Crystal	Space group	System	Theory	Bader charge of the V atom (defect charge +1) [e]	Bader charge of the V atom (defect charge 0) [e]	Bader charge of the V atom (defect charge -1) [e]
cubic GaAl3P4	#215	vanadium replacing gallium, ordered alloy	r²SCAN	1.39	1.33	1.19